In4AsSb3 in I-42m / DFT (LDA) / formation enthalpy: -0.1 eV atom⁻¹
MgBe3Se4 in P-43m / AM05 (remark: doubtful: it includes the strain energy of another functional's geometry) / E_mix (ref. MgSe and BeSe, both F-43m): 74.78 meV/atom
ordered Mg0.5Hg0.5S in I-42d / MS2 / electron effective mass m*: 0.21 mₑ
NiAu4Ag in P4/mmm, +1.5% shear strain between [100] and [001] / MACE-MPA-0 (machine-learned potential) (remark: without LO-TO splitting) / highest phonon wavenumber at q = 0 (without LO–TO splitting): 179 cm-1
Lu in P63/mmc, +3% biaxial strain in the (11-20) plane / HSE12 / density of states N(E) averaged over approximately EF ± 0.2 eV: 1.476 states/eV per atom / mean carrier speed at the Fermi energy: 3.470 10⁵ m/s / E_strain: 10.54 meV/atom / ⟨σ∥⟩ (tension positive): 2.108 GPa
SiO2 in Ibam / DFT (r2SCAN) / εs: 4 [experimental value: SiO2 (amorphous, fused silica): static permittivity = 3.78]
Ni3Ge in P63/mmc, +1.2% uniaxial strain along [1-100] / DFT-PBEsol / mean atomic volume: 11 Å^3/atom
Mg2ScAg in P4mm / WC / density of states N(E) averaged over approximately EF ± 0.2 eV: 0.601 states/eV per atom / mean carrier speed at the Fermi energy: 4.512 10⁵ m/s
magnesium metasilicate post-perovskite in Cmcm / hybrid DFT (HSE06) / lattice constant a: 2.679 Å / cell parameter along the b axis: 9.085 Å / c lattice constant: 6.646 Å / crystal density: 4.122 g/cm^3 / nearest-neighbor distance averaged over all atoms: 1.839 Å [experimental value: MgSiO3 (phase not stated): density = 3.18 g/cm³]
ordered W0.375Mo0.625 in P4/mmm / hybrid DFT (HSE06) / theoretical Eg: 0.0 eV
ordered Ge2.5Si0.5C in R3m / DFT-PBEsol / formation enthalpy: 0.5 eV atom⁻¹
GeSi2 in P-3m1, -1.5% biaxial strain in the (0001) plane / HSE12 / theoretical minimum direct band gap: 2.425 eV
MgHg2WN4 in I-42m / DFT-PBEsol (remark: doubtful) / average electronic part of the relative permittivity: 9.070 / orientationally averaged refractive index in the long-wavelength limit: 3.012
Ga2Al2PSb2As in C2 / DFT (r2SCAN) / lowest zone-center optical phonon frequency (negative if imaginary): 78.24 cm-1
Sr3HfTi2Pt6 in Cmmm / OFR2 / formation enthalpy: -0.8 eV atom⁻¹
SrH2PbO2Cl2 in Cm / DFT-PBEsol / electron effective mass m*: 0.74 mₑ